Computed values

Q: What does DFT (r2SCAN) give for PbGe3Sn2S2Se4 (space group Amm2, no. 38) (remark: doubtful: the cell and its end members may not have kept one structure)?
A: The mixing energy relative to Pb2SnSSe2 and Ge2SnSSe2 in the I4mm structure is 2.903 meV/atom.